When chalcopyrite BeSiAs₂ is calculated with ensemble Monte Carlo (on r2SCAN's valleys corrected by HSE06), the fall of the electrons' velocity between the field of its maximum and twice that field at 600 K is 7 %, the maximum drift velocity of electrons at 600 K is 0.755 10⁷ cm/s, the field at which electrons reach 90% of their maximum velocity at 600 K is 90 kV/cm, the electron mobility along the field by Monte Carlo at 600 K is 150 cm²/(V s), the mean energy of electrons at 100 kV/cm and 600 K is 0.160 eV and the mean velocity of electrons over their first 50 nm at 100 kV/cm and 600 K is 0.73 10⁷ cm/s. We ran ensemble Monte Carlo (on r2SCAN's valleys corrected by HSE06) on GaAl2P3 [Cc] and found that its fall of the electrons' velocity between the field of its maximum and twice that field at 600 K is 15 %, its maximum drift velocity of electrons at 600 K is 0.905 10⁷ cm/s, its field at which electrons reach 90% of their maximum velocity at 600 K is 100 kV/cm, its electron mobility along the field by Monte Carlo at 600 K is 130 cm²/(V s), its mean energy of electrons at 100 kV/cm and 600 K is 0.153 eV and its mean velocity of electrons over their first 50 nm at 100 kV/cm and 600 K is 0.81 10⁷ cm/s. We ran ensemble Monte Carlo (on r2SCAN's valleys corrected by HSE06) on chalcopyrite magnesium silicon arsenide and found that its fall of the electrons' velocity between the field of its maximum and twice that field at 600 K is 13 %, its maximum drift velocity of electrons at 600 K is 0.684 10⁷ cm/s, its field at which electrons reach 90% of their maximum velocity at 600 K is 43 kV/cm, its electron mobility along the field by Monte Carlo at 600 K is 190 cm²/(V s), its mean energy of electrons at 100 kV/cm and 600 K is 0.323 eV and its mean velocity of electrons over their first 50 nm at 100 kV/cm and 600 K is 0.94 10⁷ cm/s. When InAl₃P₄ [P4̄3m] is calculated with ensemble Monte Carlo (on r2SCAN's valleys corrected by HSE06), the fall of the electrons' velocity between the field of its maximum and twice that field at 600 K is 18 %, the maximum drift velocity of electrons at 600 K is 0.908 10⁷ cm/s, the field at which electrons reach 90% of their maximum velocity at 600 K is 140 kV/cm, the electron mobility along the field by Monte Carlo at 600 K is 91 cm²/(V s), the mean energy of electrons at 100 kV/cm and 600 K is 0.127 eV and the mean velocity of electrons over their first 50 nm at 100 kV/cm and 600 K is 0.66 10⁷ cm/s. We ran ensemble Monte Carlo (on r2SCAN's valleys corrected by HSE06) on NaMgAs [P4/nmm] and found that its fall of the electrons' velocity between the field of its maximum and twice that field at 600 K is 20 %, its maximum drift velocity of electrons at 600 K is 0.826 10⁷ cm/s, its field at which electrons reach 90% of their maximum velocity at 600 K is 39 kV/cm, its electron mobility along the field by Monte Carlo at 600 K is 210 cm²/(V s), its mean energy of electrons at 100 kV/cm and 600 K is 0.491 eV and its mean velocity of electrons over their first 50 nm at 100 kV/cm and 600 K is 1.49 10⁷ cm/s.